## Ge$_{13}$Si (R3), Ge-site Sn (SnGe) (site 5 of 5), on 1 of 52 sublattice sites
r²SCAN results
theoretical maximum gap around the Fermi energy: 0.467 eV
theoretical energy gap between occupied and unoccupied states: 0.467 eV

## CaFeO$_2$Cl (C2/m), Ca-site Na (NaCa), on 1 of 6 sublattice sites
HSE06 results
remark: not the ground state; doubtful
theoretical maximum gap around the Fermi energy: 1.428 eV

## chalcopyrite CdGeAs2 (I-42d), Ca substituting for Cd, 1 in 10
r2SCAN+D3(BJ)-ATM results
theoretical maximum gap around the Fermi energy: 0.296 eV
theoretical energy gap between occupied and unoccupied states: 0.296 eV
measured: undoped CdGeAs2 (I-42d): band gap = 0.53 eV

## Zr2Sn2S3Se5 (P3m1)
AK13 results
theoretical maximum gap around the Fermi energy: 0.933 eV
theoretical energy gap between occupied and unoccupied states: 0.933 eV

## BeCdZn$_2$S$_4$ (Cm), S-site Se (SeS) (site 1 of 8), on 1 of 16 sublattice sites
r2SCAN+rVV10 results
theoretical maximum gap around the Fermi energy: 2.286 eV
theoretical energy gap between occupied and unoccupied states: 2.286 eV

## BaZrF$_6$ (barium fluorozirconate) (Cmme), F-site Br (BrF) (3-fold site), on 1 of 24 sublattice sites
ωB97X results
theoretical maximum gap around the Fermi energy: 11.64 eV
theoretical energy gap between occupied and unoccupied states: 11.64 eV

## ordered Ga$_{0.75}$Al$_{0.25}$P$_{0.625}$As$_{0.375}$ (Pm), neutral native P interstitial ($\mathrm{P_{i}}$), 32-atom simulation cell
HSE06 results
theoretical maximum gap around the Fermi energy: 0.553 eV
theoretical energy gap between occupied and unoccupied states: 0.000 eV

## ordered Na$_{0.5}$Li$_{0.5}$YF$_4$ (Cmcm)
r2SCAN+D3(BJ) results
theoretical maximum gap around the Fermi energy: 8.263 eV
theoretical energy gap between occupied and unoccupied states: 8.263 eV

## H$_2$MnPCO$_6$ (C2/m), Mn-site Ni (NiMn), on 1 of 4 sublattice sites
HSE03 results
theoretical maximum gap around the Fermi energy: 3.960 eV
theoretical energy gap between occupied and unoccupied states: 3.960 eV
total spin magnetic moment of the cell: 17 μB
largest local magnetic moment (spin contribution): 4.530 μB

## ZrRuIrAl (F$\bar{4}$3m), neutral Zr antisite on the Ru site (ZrRu), 32-atom simulation cell
revM11 results
remark: doubtful: the moment doesn't fit the electron count, so bands are partly filled on this k-mesh
theoretical maximum gap around the Fermi energy: 1.428 eV
theoretical energy gap between occupied and unoccupied states: 0.000 eV
total spin magnetic moment of the cell: 2.5 μB
largest local magnetic moment (spin contribution): 1.186 μB

## 2H-tungsten(IV) selenide, W-site Cu (CuW), on 1 of 8 sublattice sites
HSE06 results
theoretical maximum gap around the Fermi energy: 0.265 eV
theoretical energy gap between occupied and unoccupied states: 0.000 eV
measured: undoped WSe2 (2H, P63/mmc): band gap = 1.2 eV (bulk, indirect)

## ordered In$_{0.25}$Ga$_{0.375}$Al$_{0.375}$Sb (P1), Sb-site As (AsSb) (site 6 of 8), on 1 of 16 sublattice sites
HSE06 results
theoretical maximum gap around the Fermi energy: 0.663 eV
theoretical energy gap between occupied and unoccupied states: 0.663 eV